According to TM, a neutral C vacancy defect (Vac_{C}) in Nb2MoCN2 in P3m1 (24 atoms per supercell, pure elements as reference) (remark: doubtful: it includes the strain energy of another functional's geometry) has a formation energy of 2.96 eV.
At the r2SCAN+D3(BJ)-ATM level, a neutral Cd vacancy defect (Vac_{Cd}) (next to 1 S and 3 Se) in Cd3ZnSSe3 in Amm2 (32 atoms per supercell, pure elements as reference) shows a formation energy of 3.96 eV.
According to PET-MAD-S 1.6 (machine-learned potential), a neutral Ge vacancy defect (Vac_{Ge}) (site 3 of 4) in ordered Sn0.2Ge0.8 in C2/m (supercell of 30 atoms, under tin-rich conditions) has a formation energy of 2.52 eV.
According to GGA-PBEsol, a neutral Se vacancy in NaAlSe2 in I-42d (32-atom cell, from the pure elements) has a formation energy of 2.73 eV.
According to r²SCAN, neutral Sn on the Mg site (Sn_{Mg}) in intermetallic MgSn5 in P-62m (supercell of 36 atoms, under magnesium-rich conditions) has a formation energy of 0.33 eV.
At the OFR2 level, a neutral native Zr interstitial (Zr_{i}) in zirconium tantalum tin selenide ZrTaSn2Se8 in P2/m (36 atoms per supercell, pure elements as reference) (remark: doubtful: it includes the strain energy of another functional's geometry) shows a formation energy of -2.55 eV.
According to MACE-MPA-0 (machine-learned potential), a neutral Fe vacancy in Fe4Pt4Ni5 in P-1 (26-atom cell, from the pure elements) has a formation energy of 1.57 eV.
According to HSE, neutral Cu in an interstitial position (Cu_{i}) in lanthanum gold sulfide LaAuS2 in Pbcm (32 atoms per supercell, pure elements as reference) (remark: doubtful: it includes the strain energy of another functional's geometry) has a formation energy of 1.52 eV.
According to BEEF-vdW, neutral He in an interstitial position (He_{i}) in intermetallic Y3NiZn2Al3 in P-62m (27 atoms per supercell, pure elements as reference) (remark: doubtful: it includes the strain energy of another functional's geometry) has a formation energy of 2.29 eV.
According to HSE, neutral C in an interstitial position (C_{i}) in intermetallic SrMg2In9 in P4/mmm (24 atoms per supercell, pure elements as reference) (remark: doubtful: it includes the strain energy of another functional's geometry) has a formation energy of 2.51 eV.
At the r2SCAN+D3(BJ) level, a neutral Y vacancy defect (Vac_{Y}) in yttrium gold silicide YAuSi in P63mc (24 atoms per supercell, pure elements as reference) shows a formation energy of 4.49 eV.
At the r²SCAN level, a neutral Mg-on-Ca antisite in Ca3Mg2Au3 in P63/mcm (32-atom cell, from the pure elements) shows a formation energy of 0.52 eV.